First-principles data

HSE06+D3(BJ) predicts that the I<sub>Te</sub> defect (site 6 of 7) in TiZr<sub>3</sub>SeTe<sub>7</sub> (space group P3m1) (1-in-21 replacement) has a density of electronic states g(E) within roughly 0.4 eV on either side of the Fermi level of 0.302 states/eV per atom.
DFT (PBEsol) predicts that the P<sub>B</sub> defect in Mg<sub>2</sub>B (space group C2/m) (1-in-18 replacement) has a density of electronic states g(E) within roughly 0.4 eV on either side of the Fermi level of 0.303 states/eV per atom.
hybrid DFT (HSE06) gives PuB<sub>2</sub>C (space group R-3m) a density of electronic states g(E) within roughly 0.4 eV on either side of the Fermi level of 0.282 states/eV per atom, a DOS spin polarization near E<sub>F</sub> of 42.02 % and a maximum local spin moment of 4.479 μ_B.
hybrid DFT (HSE06) gives a neutral S-on-Au antisite in AuCu2AlS4 (space group I-42m) (32-atom cell) a density of electronic states g(E) within roughly 0.4 eV on either side of the Fermi level of 0.467 states/eV per atom.